Neutral v_V (next to 4 Al, 2 Co and 8 V) in V2CoAl in I4/mmm (32-atom supercell, referenced to the pure elements) was studied in r2SCAN meta-GGA (remark: doubtful), where its E_f equals 2.57 eV. Within r2SCAN meta-GGA, NbW2Cu2Al4 in C2/m (remark: doubtful: the cell and its end members may not have kept one structure) is found to have a ΔE_mix vs. C2/m W3Cu2Al4 and C2/m Nb3Cu2Al4 of 13.12 meV/atom.